First-principles data

an adatom of Se on free-standing monolayer 2H-MoS2; r2SCAN+rVV10; q at E$_{F}$ = E$_{VBM}$ + E$_{g}$/2: 0.00 e